the Ti₆C₃N₂(110) surface (space group C2/m, #12) (thickness t = 8.7 Å) was studied in DFT-r2SCAN, where its surface energy γ equals 2.9 J m⁻².
Within DFT (LDA), a neutral P-site vacancy (V_P) (next to 3 Ga and 1 In) in InGa₂P₃ (space group P2, #3) (supercell of 24 atoms) (remark: doubtful) is found to have a net magnetic moment of the simulation cell (spin only) of 0.130 Bohr magnetons and a maximum site-projected spin moment of 0.032 Bohr magnetons.
Within optB88-vdW, a neutral P-on-N antisite defect (P_N) (site 1 of 3) in In₆N₃PAs₂ (space group Cm, #8) (36-atom host supercell, chemical potentials taken from the elemental phases) (remark: doubtful: it includes the strain energy of another functional's geometry) is found to have a formation energy of 0.2 eV.
Within DFT-HSE06, Si4CGe3 (space group P3m1) is found to have a calculated bandgap of 0.0 eV.
Ga at the Hg position (Ga_Hg) in MgCd₂HgTe₄ (space group I4̄2m, #121) (substitution level 1/4) was studied in DFT-PBEsol (remark: doubtful), where its net magnetic moment of the simulation cell (spin only) equals 0.500 Bohr magnetons and its maximum site-projected spin moment equals 0.103 Bohr magnetons.
Within DFT-PBEsol, the Y₄ScSb₅(100) surface (space group I4/m, #87) (thickness t = 4.8 Å) is found to have a CBM depth below vacuum of 4.1 eV.
Within DFT-r2SCAN, Hf₂IrAl₃ (space group P6₃/mmc, #194) is found to have an atomic volume of 17 Å³ per atom.
Within DFT-HSE06, TlPO₃ (thallium metaphosphate) (space group P2₁/c, #14) is found to have a shortest interatomic distance d_min of 1.486 Å.